First-principles data

ZrReB (space group No. 189) by DFT-r2SCAN → shear modulus μ 118.1 GPa, Young modulus 304 GPa
V₂B₃ (space group No. 63), non-spin-polarized by DFT-r2SCAN → shear modulus μ 253 GPa, Young modulus 590 GPa
chalcopyrite CaGeN₂ by r2SCAN+rVV10 → shear modulus μ 55 GPa, Young modulus 145 GPa
TlLu₂CuS₄ (space group No. 10) by r2SCAN+rVV10 → shear modulus μ 35 GPa, Young modulus 89 GPa
TiVO₂ (space group No. 166) by DFT-PBE → shear modulus μ 65 GPa, Young modulus 174 GPa
Tl₂MgSc₄S₈ (space group No. 10) by r2SCAN+rVV10 → shear modulus μ 38 GPa, Young modulus 95 GPa
Ti₃SnC (space group No. 221) by DFT-r2SCAN → shear modulus μ 33 GPa, Young modulus 93 GPa
CsLaSe₂ (space group No. 166) by r2SCAN+rVV10 → shear modulus μ 20 GPa, Young modulus 50 GPa
WCr₃B₄ (space group No. 44), non-spin-polarized by DFT-PBE → shear modulus μ 215 GPa, Young modulus 524 GPa
RbCuC2 (space group P4/mmm) by r2SCAN+rVV10 → shear modulus μ 16 GPa, Young modulus 42 GPa
V₃AlN (space group No. 221) by DFT-r2SCAN → shear modulus μ 75 GPa, Young modulus 195 GPa
ScCoGa5 (space group P4/mmm) by DFT-r2SCAN → shear modulus μ 60 GPa, Young modulus 151 GPa
Zr3Cd (space group Pm-3m) by DFT-r2SCAN → shear modulus μ 47 GPa, Young modulus 121 GPa
SrIn2As2 (space group P63/mmc) by r2SCAN+rVV10 → shear modulus μ 33 GPa, Young modulus 82 GPa
ScCoAl₅ (space group No. 123) by DFT-r2SCAN → shear modulus μ 81 GPa, Young modulus 195 GPa
Gd₂CuAuGe₂ (space group No. 26) by DFT-r2SCAN → shear modulus μ 49 GPa, Young modulus 124 GPa
W5Ge3 (space group I4/mcm) by DFT-r2SCAN → shear modulus μ 97 GPa, Young modulus 257 GPa
WIrB (space group No. 62) by DFT-r2SCAN → shear modulus μ 133.8 GPa, Young modulus 357 GPa
BaZrSe₃ (barium zirconium selenide) (space group No. 62) by r2SCAN+rVV10 → shear modulus μ 31 GPa, Young modulus 80 GPa
SrCuInS3 (space group Cmcm) by r2SCAN+rVV10 → shear modulus μ 24 GPa, Young modulus 63 GPa
RbRh₂Ge₂ (space group No. 139) by DFT-r2SCAN → shear modulus μ 27 GPa, Young modulus 65 GPa
CaGeSiO₅ (space group No. 15) by DFT-r2SCAN → shear modulus μ 68 GPa, Young modulus 179 GPa
TcN (technetium mononitride) (space group No. 44) by DFT-r2SCAN → shear modulus μ 58 GPa, Young modulus 162 GPa
CeFe₂P₂ (space group No. 139) by DFT-r2SCAN → shear modulus μ 88 GPa, Young modulus 198 GPa